[r²SCAN+rVV10] HfF4(100) facet, ligand transfer F* + SiCl2(CH3)2 → Cl* + SiFCl(CH3)2, which hands Cl to a top Hf atom (originally bonded to 6 F), cell area 1.52 nm² (remark: not checked against measurements): energy of the deepest minimum found relative to the separated reactants = -1.37 eV, reaction energy from the most strongly bound state found to the separated products = 1.14 eV
[rev-vdW-DF2//r²SCAN+rVV10] fluorinated monoclinic HfO2(-111), with 18.3 F per nm², ligand transfer F* + AlCl2(CH3) → Cl* + AlFCl(CH3), which hands Cl to a top Hf atom (originally bonded to 5 F and 3 O), 1.31 nm² cell (remark: not checked against measurements; the starting site has a lower form; the surface is metastable, as it has a lower form): energy of the deepest minimum found relative to the separated reactants = -1.29 eV
[ωB97M-V//r²SCAN+rVV10] β-ZrF4(100) slab, ligand transfer F* + SiHCl(CH3)2 → Cl* + SiHF(CH3)2, which hands Cl to a top Zr atom (originally bonded to 6 F), cell area 1.54 nm² (remark: not checked against measurements): energy of the deepest minimum found relative to the separated reactants = -1.28 eV, reaction energy from the most strongly bound state found to the separated products = 1.17 eV
[ωB97M-V//r²SCAN+rVV10] CdF2(111) facet, ligand transfer F* + SiHCl(CH3)2 → Cl* + SiHF(CH3)2, which hands Cl to a top Cd atom (originally bonded to 7 F), cell area 1.50 nm² (remark: not checked against measurements): energy of the deepest minimum found relative to the separated reactants = -1.69 eV, reaction energy from the most strongly bound state found to the separated products = 0.54 eV
[r²SCAN+rVV10] GaF3(01-12) at its sixfold site, ligand transfer F* + SiHCl(CH3)2 → Cl* + SiHF(CH3)2, which hands Cl to a top Ga atom (originally bonded to 6 F), 2.01 nm² cell (remark: not checked against measurements): energy of the deepest minimum found relative to the separated reactants = -2.06 eV, reaction energy from the most strongly bound state found to the separated products = 1.45 eV
[r²SCAN+rVV10] F-terminated α-Al2O3(0001) (10.2 F/nm²), ligand transfer F* + SiCl(CH3)3 → Cl* + SiF(CH3)3, which hands Cl to a top Al atom (originally bonded to 2 O and 2 F), cell area 1.37 nm² (remark: not checked against measurements; the starting site has a lower form): energy of the deepest minimum found relative to the separated reactants = -1.39 eV, reaction energy from the most strongly bound state found to the separated products = 1.20 eV
[ωB97M-V//r²SCAN+rVV10] ZnF2(110) facet, ligand transfer F* + SiCl2(CH3)2 → Cl* + SiFCl(CH3)2, which hands Cl to a top Zn atom (originally bonded to 5 F), cell area 1.65 nm² (remark: not checked against measurements): energy of the deepest minimum found relative to the separated reactants = -1.90 eV, reaction energy from the most strongly bound state found to the separated products = 1.16 eV
[rev-vdW-DF2//r²SCAN+rVV10] 6-fold site of α-AlF3(01-12), ligand transfer F* + SiBr4 → Br* + SiFBr3, which hands Br to a top Al atom (originally bonded to 6 F), cell area 1.92 nm² (remark: not checked against measurements): energy of the deepest minimum found relative to the separated reactants = -1.07 eV, reaction energy from the most strongly bound state found to the separated products = 0.97 eV
[HSE06-D3(BJ)//r²SCAN+rVV10] In2O3(111) (bixbyite, Ia-3, fluorinated surface, 3.4 F/nm²), ligand transfer F* + SiCl2(CH3)2 → Cl* + SiFCl(CH3)2, which hands Cl to a top In atom (originally bonded to 3 O and 3 F), cell area 1.78 nm² (remark: not checked against measurements): energy of the deepest minimum found relative to the separated reactants = -2.11 eV, reaction energy from the most strongly bound state found to the separated products = 0.97 eV
[ωB97M-V//r²SCAN+rVV10] LaF3(0001) facet, ligand transfer F* + BBr3 → Br* + BFBr2, which hands Br to a top La atom (originally bonded to 9 F), cell area 1.33 nm² (remark: not checked against measurements): energy of the deepest minimum found relative to the separated reactants = -2.49 eV, reaction energy from the most strongly bound state found to the separated products = 1.49 eV
[rev-vdW-DF2//r²SCAN+rVV10] YF3(010), ligand transfer F* + Sn(acac)2 → acac* + SnF(acac), which hands acac to a top Y atom (originally bonded to 8 F), 1.66 nm² cell (remark: not checked against measurements): energy of the deepest minimum found relative to the separated reactants = -1.46 eV, reaction energy from the most strongly bound state found to the separated products = 1.26 eV
[HSE06-D3(BJ)//r²SCAN+rVV10] MgF2(110) facet, ligand transfer F* + AlCl3 → Cl* + AlFCl2, which hands Cl to a top Mg atom (originally bonded to 5 F), cell area 1.58 nm² (remark: not checked against measurements): energy of the deepest minimum found relative to the separated reactants = -2.70 eV
[HSE06-D3(BJ)//r²SCAN+rVV10] fluorinated wz-ZnO(10-10), 11.9 F nm⁻², ligand transfer F* + BCl3 → Cl* + BFCl2, which hands Cl to a top Zn atom (originally bonded to 4 F and 1 O), cell area 1.34 nm² (remark: not checked against measurements; the surface is metastable, as it has a lower form): energy of the deepest minimum found relative to the separated reactants = -2.07 eV, reaction energy from the most strongly bound state found to the separated products = 0.89 eV